Calculations on Zr₂ON₂ (space group P1) with r2SCAN shifted to the HSE06 gap yield a n(0) of 2.57, an ε_∞ of 6.59, an optical constant n at 589 nm of 2.70, a long-wavelength birefringence of 0.047, a Δn(589 nm) of 0.056 and a V-number of 15.
Calculations on NaAg2InCl6 (space group R3) with r2SCAN+rVV10 shifted to the HSE06 gap yield a n(0) of 1.85, an ε_∞ of 3.41, an optical constant n at 589 nm of 1.88, a long-wavelength birefringence of 0.026, a Δn(589 nm) of 0.029 and a V-number of 31.
Calculations on Rb₂CuAuF₆ (space group I4/mmm) with r2SCAN shifted to the HSE06 gap yield a n(0) of 1.93, an ε_∞ of 3.72, an optical constant n at 589 nm of 2.19, a long-wavelength birefringence of 0.488, a Δn(589 nm) of 0.800 and a direct absorption onset at α = 1 μm⁻¹ of 2.57 eV.
With r2SCAN shifted to the HSE06 gap, we obtain for NaLaCd2O4 (space group I4/mmm) a n(0) of 2.10, an ε_∞ of 4.42, an optical constant n at 589 nm of 2.20, a long-wavelength birefringence of 0.004, a Δn(589 nm) of 0.015 and a direct absorption onset at α = 1 μm⁻¹ of 2.69 eV.
Calculations on Na₆(AsF₆)F₆ (space group P1̄) with r2SCAN shifted to the HSE06 gap yield a n(0) of 1.45, an ε_∞ of 2.10, an optical constant n at 589 nm of 1.60, a long-wavelength birefringence of 0.313, a Δn(589 nm) of 0.660 and a direct absorption onset at α = 1 μm⁻¹ of 2.46 eV.
With r2SCAN+rVV10 shifted to the HSE06 gap, we obtain for Na₃Tl₃MgCl₈ (space group R3̄m) a n(0) of 1.81, an ε_∞ of 3.29, an optical constant n at 589 nm of 1.86, a long-wavelength birefringence of 0.071, a Δn(589 nm) of 0.077 and a V-number of 26.
Calculations on NaMgVCl6 (space group P-31c) with r2SCAN+U shifted to the HSE06 gap yield a n(0) of 1.75, an ε_∞ of 3.07, an optical constant n at 589 nm of 1.79, a long-wavelength birefringence of 0.027, a Δn(589 nm) of 0.030 and a V-number of 24.
Calculations on FeP₄O₁₁ (space group P2₁/c) with r2SCAN+U shifted to the HSE06 gap yield a n(0) of 1.58, an ε_∞ of 2.50, an optical constant n at 589 nm of 1.59, a long-wavelength birefringence of 0.026, a Δn(589 nm) of 0.027 and a V-number of 67.
With r2SCAN+rVV10 shifted to the HSE06 gap, we obtain for RbSrIrCl₆ (space group P312) a n(0) of 1.72, an ε_∞ of 2.96, an optical constant n at 589 nm of 1.75, a long-wavelength birefringence of 0.012, a Δn(589 nm) of 0.013 and a V-number of 33.
Calculations on Cu₂NiO₄ (space group C2/m) with r2SCAN+U shifted to the HSE06 gap yield a n(0) of 2.69, an ε_∞ of 7.25, an optical constant n at 589 nm of 3.55, a long-wavelength birefringence of 0.847, a Δn(589 nm) of 1.233 and a direct absorption onset at α = 1 μm⁻¹ of 1.96 eV.
With r2SCAN shifted to the HSE06 gap, we obtain for ZrB₁₂H₁₂ (space group C2/c) a n(0) of 2.28, an ε_∞ of 5.18, a long-wavelength birefringence of 0.828, a Δn(589 nm) of 1.597, a direct absorption onset at α = 1 μm⁻¹ of 1.44 eV and a calculated E_onset − E_g of 0.15 eV.
With r2SCAN+rVV10 shifted to the HSE06 gap, we obtain for Cs₃BaMg₂Br₉ (space group P3̄m1) a n(0) of 1.77, an ε_∞ of 3.12, an optical constant n at 589 nm of 1.80, a long-wavelength birefringence of 0.007, a Δn(589 nm) of 0.009 and a V-number of 34.
With r2SCAN+rVV10 shifted to the HSE06 gap, we obtain for C₁₆H₁₂Br₂CuN₂O₂ (space group P1̄) a n(0) of 1.91, an ε_∞ of 3.66, an optical constant n at 589 nm of 2.00, a long-wavelength birefringence of 0.587, a Δn(589 nm) of 0.672 and a V-number of 13.
With r2SCAN+U shifted to the HSE06 gap, we obtain for ordered Ba₀.₂₅Sr₀.₇₅CoO₃ (space group P1) a n(0) of 2.33, an ε_∞ of 5.41, an optical constant n at 589 nm of 2.50, a long-wavelength birefringence of 0.312, a Δn(589 nm) of 0.381 and a V-number of 9.1.
Calculations on CaAgGe2O6 (space group C2/c) with r2SCAN shifted to the HSE06 gap yield a n(0) of 1.94, an ε_∞ of 3.76, an optical constant n at 589 nm of 2.27, a long-wavelength birefringence of 0.192, a Δn(589 nm) of 0.265 and a direct absorption onset at α = 1 μm⁻¹ of 2.11 eV.
Calculations on Tl₃PmSb₂S₆ (space group C2/m) with r2SCAN+rVV10 shifted to the HSE06 gap yield a n(0) of 3.42, an ε_∞ of 11.7, an optical constant n at 589 nm of 4.32, a long-wavelength birefringence of 0.042, a Δn(589 nm) of 0.127 and a direct absorption onset at α = 1 μm⁻¹ of 1.61 eV.
With r2SCAN+rVV10 shifted to the HSE06 gap, we obtain for Cs3Rb3Te2Se4 (space group P-62m) a n(0) of 1.96, an ε_∞ of 3.83, an optical constant n at 589 nm of 2.08, a long-wavelength birefringence of 0.389, a Δn(589 nm) of 0.517 and a direct absorption onset at α = 1 μm⁻¹ of 3.34 eV.
With r2SCAN+rVV10 shifted to the HSE06 gap, we obtain for Rb3Ba2NpSe6 (space group C2/m) a n(0) of 2.33, an ε_∞ of 5.44, an optical constant n at 589 nm of 2.23, a long-wavelength birefringence of 0.123, a Δn(589 nm) of 0.211 and a direct absorption onset at α = 1 μm⁻¹ of 1.33 eV.
With r2SCAN shifted to the HSE06 gap, we obtain for EuHfSi₂O₇ (space group C2) a n(0) of 1.81, an ε_∞ of 3.28, an optical constant n at 589 nm of 1.87, a long-wavelength birefringence of 0.099, a Δn(589 nm) of 0.136 and a direct absorption onset at α = 1 μm⁻¹ of 2.92 eV.
Calculations on Sr₂AlMoO₆ (space group I4/mmm) with r2SCAN+U shifted to the HSE06 gap yield a n(0) of 2.18, an ε_∞ of 4.75, an optical constant n at 589 nm of 2.28, a long-wavelength birefringence of 0.122, a Δn(589 nm) of 0.133 and a direct absorption onset at α = 1 μm⁻¹ of 3.14 eV.
With r2SCAN+rVV10 shifted to the HSE06 gap, we obtain for C22H18Cl2N2Pd (space group P-1) a n(0) of 1.83, an ε_∞ of 3.35, an optical constant n at 589 nm of 1.88, a long-wavelength birefringence of 0.324, a Δn(589 nm) of 0.366 and a V-number of 21.
Calculations on Gd₆MgSi₂S₁₄ (space group P3) with r2SCAN shifted to the HSE06 gap yield a n(0) of 2.52, an ε_∞ of 6.33, an optical constant n at 589 nm of 2.66, a long-wavelength birefringence of 0.004, a Δn(589 nm) of 0.008 and a V-number of 14.
Calculations on ScVO₄ (space group P2/c) with r2SCAN shifted to the HSE06 gap yield a n(0) of 2.41, an ε_∞ of 5.79, an optical constant n at 589 nm of 2.52, a long-wavelength birefringence of 0.217, a Δn(589 nm) of 0.250 and a V-number of 17.
Calculations on BaZnH₄ (space group I4₁/amd) with r2SCAN shifted to the HSE06 gap yield a n(0) of 2.01, an ε_∞ of 4.05, an optical constant n at 589 nm of 2.09, a long-wavelength birefringence of 0.010, a Δn(589 nm) of 0.015 and a V-number of 17.
With r2SCAN+rVV10 shifted to the HSE06 gap, we obtain for HgCdAsBr (space group Pmma) a n(0) of 2.52, an ε_∞ of 6.37, an optical constant n at 589 nm of 2.82, a long-wavelength birefringence of 0.075, a Δn(589 nm) of 0.172 and a direct absorption onset at α = 1 μm⁻¹ of 2.34 eV.
Calculations on CsAgFe₂Br₈ (space group P3̄) with r2SCAN+U+rVV10 shifted to the HSE06 gap yield a n(0) of 2.03, an ε_∞ of 4.12, an optical constant n at 589 nm of 2.25, a long-wavelength birefringence of 0.030, a Δn(589 nm) of 0.087 and a direct absorption onset at α = 1 μm⁻¹ of 2.48 eV.
Calculations on PbHg₂S₂I₂ (space group P4/mbm) with r2SCAN+rVV10 shifted to the HSE06 gap yield a n(0) of 2.68, an ε_∞ of 7.16, an optical constant n at 589 nm of 2.94, a long-wavelength birefringence of 0.082, a Δn(589 nm) of 0.082 and a direct absorption onset at α = 1 μm⁻¹ of 2.76 eV.
Calculations on PuOCl (space group R3̄m) with r2SCAN+rVV10 shifted to the HSE06 gap yield a n(0) of 2.03, an ε_∞ of 4.13, an optical constant n at 589 nm of 2.12, a long-wavelength birefringence of 0.161, a Δn(589 nm) of 0.247 and a V-number of 11.
Calculations on CrIrSbO₆ (space group P4₂nm) with r2SCAN+U shifted to the HSE06 gap yield a n(0) of 2.59, an ε_∞ of 6.68, an optical constant n at 589 nm of 1.80, a long-wavelength birefringence of 0.185, a Δn(589 nm) of 0.202 and a direct absorption onset at α = 1 μm⁻¹ of 1.70 eV.
With r2SCAN shifted to the HSE06 gap + spin-orbit coupling, we obtain for Pb(PF₆)₂ (space group P4̄m2) a n(0) of 1.46, an ε_∞ of 2.12, an optical constant n at 589 nm of 1.47, a long-wavelength birefringence of 0.001, a Δn(589 nm) of 0.001 and a V-number of 65.
With r2SCAN shifted to the HSE06 gap, we obtain for Ho₂SiO₅ (space group P2₁/c) a n(0) of 1.82, an ε_∞ of 3.33, an optical constant n at 589 nm of 1.84, a long-wavelength birefringence of 0.022, a Δn(589 nm) of 0.024 and a V-number of 60.
With r2SCAN+rVV10 shifted to the HSE06 gap, we obtain for Ge(N2H6)F6·H2O (space group Pnma) a n(0) of 1.46, an ε_∞ of 2.14, an optical constant n at 589 nm of 1.47, a long-wavelength birefringence of 0.003, a Δn(589 nm) of 0.003 and a V-number of 100.